## Os4Ga (space group I4/m)
MACE-MPA-0 (machine-learned potential) results
V/N: 14.1 Å³/atom